DFT results

We ran MACE-MPA-0 (machine-learned potential) on InLaY$_{2}$(100) in I-4m2, tetragonal (slab thickness = 7.1 Å) and found that its surface energy γ is 0.84 J/m^2.

When Hf$_{2}$PSe(11-20) in R3m, rhombohedral (slab thickness = 3.6 Å) is calculated with DFT (PBEsol), the surface energy γ is 1.31 J/m^2.

When Bi$_{2}$CaIn$_{2}$Sn(110) in Pmc2$_{1}$, orthorhombic (slab thickness = 4.2 Å) is calculated with HSE06 hybrid DFT (remark: doubtful: it includes the strain energy of another functional's geometry), the surface energy γ is 0.37 J/m^2.

We ran DFT (PBEsol) on NiYb(010) in Pnma, orthorhombic (slab thickness = 9.7 Å) (remark: doubtful) and found that its surface energy γ is 1.37 J/m^2.

When Au$_{2}$BiY$_{2}$(100) in P4/mbm, tetragonal (slab thickness = 11.8 Å) is calculated with r2SCAN+D3(BJ), the surface energy γ is 1.33 J/m^2.

We ran PET-MAD-S 1.6 (machine-learned potential) on AgPd$_{3}$Zn(001) in C2/m, monoclinic (slab thickness = 21.1 Å) and found that its surface energy γ is 1.46 J/m^2.

We ran HISS on the (110) surface of ZrCd in P4/nmm (8.7 Å film) (remark: doubtful: it includes the strain energy of another functional's geometry) and found that its surface energy γ is 1.48 J/m^2.

When Al$_{3}$Fe$_{2}$(001) in I4/mmm, tetragonal (slab thickness = 14.2 Å) is calculated with DFT (PBEsol), the surface energy γ is 1.27 J/m^2.

We ran HSE06 hybrid DFT on the (010) surface of CdZnSeTe in Cc (4.3 Å film) and found that its surface energy γ is 0.21 J/m^2.

We ran SOGGA on GaMgNO(100) in Pca2$_{1}$, orthorhombic (slab thickness = 5.6 Å) (remark: doubtful: it includes the strain energy of another functional's geometry) and found that its surface energy γ is 1.53 J/m^2.

We ran DFT (PBEsol) on Co$_{8}$In(001) in I4/mmm, tetragonal (slab thickness = 5.3 Å) and found that its surface energy γ is 2.57 J/m^2.

We ran r2SCAN meta-GGA on Ag$_{3}$Al$_{2}$Cu$_{2}$(11-20) in R3m, rhombohedral (slab thickness = 5.6 Å) and found that its surface energy γ is 1.09 J/m^2.